Calculated properties

Within PBE, In2SbBi (P4mm, #99) is found to have a DOS within ~0.2 eV of EF of 0.255 states/eV per atom and an average Fermi velocity of 6.648 10⁵ m/s. Within PBEsol, wurtzite MgTe ((11-20)-plane biaxial strain: -1%) is found to have a calculated band-gap energy of 2.38 eV. Experimentally, unstrained MgTe (β, wurtzite, P63mc) has a band gap of 3.49 eV (direct).